| crystal | system | theory | remark | result |
|---|---|---|---|---|
| methylated amorphous SiO2 (a model of SiOCH), with 2.8 Si-CH3 and 1.4 OH per nm² | reaction O-H* + Mo(NMe2)4 → O-Mo(NMe2)3* + HNMe2 (Mo(NMe2)4 = tetrakis(dimethylamido)molybdenum), 1.45 nm² cell | HSE06-D3(BJ)//r2SCAN+rVV10 | not checked against measurements; one patch of a glass that a learned potential made; the slab may have a lower form | reaction energy to the fully separated products, referenced to the separated reactants -0.92 eV; reaction energy including product desorption, relative to the separated reactants, with the surface annealed -0.99 eV |
| amorphous Si2N2O surface bearing 1.7 NH2 groups, 3.4 OH groups and 3.4 NH groups per square nanometer | etch step (*NH)2(*O)Si(OH) + H2O(g) → (*NH)(*O)Si(OH)2 + *NH2 (H2O breaking the Si-N back bond), Si center, neighbors before reaction O (1.62 Å), O (1.66 Å), N (1.70 Å) and N (1.73 Å), scission of the 1.73 Å bond, 1.18 nm² cell | rev-vdW-DF2//r2SCAN+rVV10 | not checked against measurements; its edge-sharing tetrahedra may be unusually reactive; one patch of a glass that a learned potential made; one site of one small amorphous model; the surface is metastable, as it has a lower form | reaction energy ΔEr (product relative to isolated reactants) -0.76 eV |
| reaction Pt(CH3)3(Cp)* → Pt(CH3)3* + (Cp)* on Si-terminated PtSi(011) (axes b < a < c) | - | optB88-vdW//rev-vdW-DF2 | this method puts whole depositions too far uphill | reaction energy with each species adsorbed separately -1.86 eV |
| bare (0001) face of ruthenium | reaction [C2H3O2]* + Ru(PhEt)(Et-chd) → [C2H3O2]Ru(PhEt)* + Et-chd (Ru(PhEt)(Et-chd) = (1-ethyl-1,4-cyclohexadiene)(ethylbenzene)ruthenium) at a full inhibitor layer of acetic acid (bound by AcOH → C2H3O2* + ½ H2; 7.6 per nm²), less one molecule per cell,, supercell area of 1.57 nm² | rev-vdW-DF2//r2SCAN+rVV10 | not checked against measurements | reaction energy to the fully separated products, referenced to the separated reactants 2.25 eV |
| SiH3I(ads) → SiH3(ads) + I(ads) on CoSi(100) with mixed Co/Si termination | - | r2SCAN+rVV10//rev-vdW-DF2 | not checked against measurements; the slab's lower magnetic state isn't used | reaction energy with each species adsorbed separately -0.18 eV |
| Langmuir–Hinshelwood step cyclo[CCHCH(O)CHCHCH](a) + O(a) → cyclo[CCCH(O)CHCHCH](a) + OH(a) over Ir(211) | - | RPBE//rev-vdW-DF2 | not checked against measurements | reaction energy with each species adsorbed separately 0.18 eV |
| a-Si3N4 with 4.3 NH2/nm² and 4.3 NH/nm² | reaction [C2H3O2]* + Hf(MeCp)2Me(OMe) → Me* + [C2H3O2]Hf(MeCp)2(OMe) (Hf(MeCp)2Me(OMe) = methoxo(methyl)bis(methylcyclopentadienyl)hafnium) at a full inhibitor layer of acetic acid (bound by AcOH + NH2* → C2H3O2* + NH3; 4.3 per nm²), less one molecule per cell,, supercell area of 1.16 nm² | rev-vdW-DF2//r2SCAN+rVV10 | not checked against measurements; its edge-sharing tetrahedra may be unusually reactive; one patch of a glass that a learned potential made; the slab has a lower form | reaction energy from the separated reactants to the adsorbed products -1.42 eV; reaction energy to the fully separated products, referenced to the separated reactants -0.69 eV |
| amorphous Al2O3 with 7.2 OH/nm² | reaction O-H* + SiMe2(NMe2)2 → O-SiMe2(NMe2)* + HNMe2 (SiMe2(NMe2)2 = bis(dimethylamino)dimethylsilane), supercell area of 1.11 nm² | r2SCAN+rVV10 | not checked against measurements; one patch of a glass that a learned potential made; the slab has a lower form | reaction energy to the fully separated products, referenced to the separated reactants -1.11 eV |
| bare (110) face of tungsten | reaction EtOH → C2H5O* + H* (by C-H scission; EtOH = ethanol), supercell area of 1.13 nm² | rev-vdW-DF2//r2SCAN+rVV10 | not checked against measurements | energy of the adsorbed products relative to the separated reactants, with surface annealing -1.55 eV |
| reaction Ni(dmap)2* → Ni(dmap)* + dmap* on Ni/Si-terminated NiSi(111) | dmap: 1-dimethylamino-2-propoxide | r2SCAN+rVV10//rev-vdW-DF2 | this method puts whole depositions too far uphill | reaction energy with each species adsorbed separately -3.31 eV |
| loss of Cl from Al(CH3CH(CH2)CH3)2Cl* to form Al(CH3CH(CH2)CH3)2* + Cl* on the Al3Sc(111) facet with a mixed aluminum–scandium top layer | - | optB88-vdW//rev-vdW-DF2 | this method puts whole depositions too far uphill | reaction energy with each species adsorbed separately -0.05 eV |
| elementary step cyclo[CCHCHCHCHCH]* → cyclo[CCCHCHCHCH]* + H* over Si-terminated WSi2(112) (tetragonal phase) | - | optB88-vdW//rev-vdW-DF2 | not checked against measurements | reaction energy with each species adsorbed separately 0.18 eV |
| surface reaction CH3C(O)CHO(ads) + O(ads) → CH3C(O)CO(ads) + OH(ads) on Cu(111) | - | rev-vdW-DF2 | not checked against measurements | reaction energy with each species adsorbed separately -0.04 eV |
| bare (110) face of molybdenum | reaction SiMe3Cl → SiC3H9* + Cl* (SiMe3Cl = chlorotrimethylsilane), supercell area of 1.12 nm² | RPBE//r2SCAN+rVV10 | not checked against measurements | energy of the adsorbed products relative to the separated reactants, with surface annealing -0.82 eV |
| hydrogenated a-SiCN containing 21 atom % H (Si46N32C26H28 supercell) | reaction Si-C + HF → Si-F + H-C of one molecule with one Si-C bond, at a representative 1.91 Å Si–C bond, with the attacked Si coordinated by 2 N and 2 C, and the leaving C by 4 Si at 98°, 118° and 137° to that bond | r2SCAN+rVV10 | this method missed its lab check on reaction energies; the glass is a bond-switching model; other bonds change too; this glass's gap and easiest reactions may be those of defects | reaction energy relative to the gas-phase molecule and the pristine glass (negative = exothermic) -0.46 eV |
| step in which adsorbed TaI5 and adsorbed SiH3 react to give adsorbed TaI4 and adsorbed SiH3I on Si-terminated TaSi2(10-12) | - | r2SCAN+rVV10//rev-vdW-DF2 | this method puts whole depositions too far uphill | reaction energy with each species adsorbed separately 0.12 eV |
| the reaction Rh(C2H4)(PF3)2* → Rh(PF3)2* + C2H4* on Rh(111) | - | r2SCAN+rVV10//rev-vdW-DF2 | this method puts whole depositions too far uphill; the slab's lower magnetic state isn't used | reaction energy with each species adsorbed separately 0.18 eV |
| reaction Mo(C6H6)* → Mo* + C6H6* on Si-terminated hexagonal MoSi2(10-11) | - | rev-vdW-DF2 | this method puts whole depositions too far uphill | reaction energy with each species adsorbed separately 1.94 eV |
| the reaction (EtCp)* → cyclo[C(CHCH3)CHCHCHCH]* + H* on Al/Ir-terminated IrAl(110) | - | rev-vdW-DF2 | not checked against measurements | reaction energy with each species adsorbed separately -0.41 eV |
| I atom transfer from adsorbed AlF2I to the Al-terminated Al3Ti(110) surface, leaving AlF2* | - | RPBE//rev-vdW-DF2 | this method puts whole depositions too far uphill | reaction energy with each species adsorbed separately 0.14 eV |
| fragmentation of surface-bound CH3CH into CH3 and CH adsorbates on ZrSi2(021) (Si as the terminating layer, unit cell edges c < a < b) | - | RPBE//rev-vdW-DF2 | not checked against measurements | reaction energy with each species adsorbed separately -0.73 eV |
| conversion of the ring species cyclo[C(CH2CH3)CH2CH2CH2CH2]* to cyclo[C(CH2CH3)CH2CH2CH2CH]* with release of H* onto Co(0001) | - | optB88-vdW//rev-vdW-DF2 | not checked against measurements | reaction energy with each species adsorbed separately -0.66 eV |
| amorphous Zn2SiO4 | reaction Si-O + H2O → Si-OH + H-O of one molecule with one Si-O bond, at one 1.66 Å bond picked as typical, with the attacked Si bonded to 4 O, and the leaving O to 2 Si and 1 Zn at angles of 120° and 121° to the bond | r2SCAN+rVV10 | this method missed its lab check on reaction energies; a learned potential made the glass; other bonds change too; the search is unsure in glasses with a metal; includes a lasting rearrangement of the glass | reaction energy relative to the gas-phase molecule and the pristine glass (negative = exothermic) 0.56 eV |
| surface reaction SiH3OCH(CH3)2(ad) → CH3CH(CH3)O(ad) + SiH3(ad) on Si-terminated TiSi2(021) (C49 phase, axis order a < c < b) | - | RPBE//rev-vdW-DF2 | not checked against measurements | reaction energy with each species adsorbed separately -1.01 eV |
| CoH(ads) + H(ads) → Co(ads) + H2(ads) on Si-terminated CoSi2(111) | - | r2SCAN+rVV10//rev-vdW-DF2 | this method puts whole depositions too far uphill | reaction energy with each species adsorbed separately 0.56 eV |
| amorphous TiO2 with 4.1 OH/nm² | reaction O-H* + MoO2(acac)2 → O-MoO2(acac)* + Hacac (MoO2(acac)2 = bis(acetylacetonato)dioxomolybdenum), supercell area of 1.46 nm² | HSE06-D3(BJ)//r2SCAN+rVV10 | not checked against measurements; one patch of a glass that a learned potential made | reaction energy from the separated reactants to the adsorbed products -1.78 eV; reaction energy to the fully separated products, referenced to the separated reactants -1.02 eV; reaction energy including product desorption, relative to the separated reactants, with the surface annealed -1.48 eV; byproduct desorption energy, E_des 0.77 eV |
| reaction Pt(MeCp)* + H* → Pt* + MeCpH* on Pt(111) | MeCpH: 1-methylcyclopentadiene | rev-vdW-DF2 | this method puts whole depositions too far uphill | reaction energy with each species adsorbed separately 0.32 eV |
| fragmentation of Ta(CH3CH(CH2)CH3)Cl4 into TaCl4 and CH3CH(CH2)CH3 (all adsorbed) on the aluminum-terminated (110) facet of Al3Ta | - | rev-vdW-DF2 | this method puts whole depositions too far uphill; the program warned about an electronic state | reaction energy with each species adsorbed separately -1.00 eV |
| amorphous HfO2 with 6.7 OH per nm² | reaction [C2H5S]* + HfCp(NMe2)3 → NMe2* + [C2H5S]Hf(C5H5)(NMe2)2 (HfCp(NMe2)3 = (cyclopentadienyl)tris(dimethylamido)hafnium) at a full inhibitor layer of ethanethiol (bound by EtSH + OH* → C2H5S* + H2O; 3.3 per nm²), 1.19 nm² cell | r2SCAN+rVV10 | not checked against measurements; one patch of a glass that a learned potential made | reaction energy from the separated reactants to the adsorbed products -0.57 eV |
| dissociation of adsorbed SiCl2I2 into adsorbed SiClI2 and adsorbed Cl on the Ru/Si-terminated (110) surface of CsCl-type RuSi | - | r2SCAN+rVV10//rev-vdW-DF2 | not checked against measurements | reaction energy with each species adsorbed separately -1.23 eV |
| MoO(HCl)(NH)* → MoO(NH)* + HCl* on the Mo/N-terminated β-Mo2N(001) surface | - | optB88-vdW//rev-vdW-DF2 | this method puts whole depositions too far uphill | reaction energy with each species adsorbed separately -0.12 eV |
| amorphous SiOₓ with x = 1.5 (modelled as Si44O66) | reaction Si-Si + H2O → Si-OH + H-Si of one molecule with one Si-Si bond, at one 2.42 Å bond picked for a low transition state and for a low product, with the attacked Si bonded to 2 O and 2 Si, and the leaving Si to 2 O and 2 Si at angles of 102°, 111° and 117° to the bond | r2SCAN on r2SCAN+rVV10 geometries | the same calculation in r2SCAN+rVV10 missed its lab check on reaction energies; the glass is a bond-switching model | reaction energy relative to the gas-phase molecule and the pristine glass (negative = exothermic) -1.30 eV |